Calculations on PaRhBa2O6 (Fm-3m) with HSE06 yield a theoretical E_gap of 3.80 eV.
With GW (G0W0 from r²SCAN), we obtain for zinc fluoride (ZnF2) (Pbcn) a theoretical E_gap of 8.06 eV. When ZnF2 (P42/mnm) is measured, the band gap is 7.0 eV.
With DD-r²SCANH with spin-orbit coupling, we obtain for Ba2CaTaO5(OH) (Cm) a theoretical E_gap of 6.77 eV.
Calculations on dicalcium silicide (Ca2Si) (P-3m1) with HSE06+D3 yield a theoretical E_gap of 0.00 eV. When Ca2Si (Pnma) is measured, the band gap is 0.9 eV (298 K).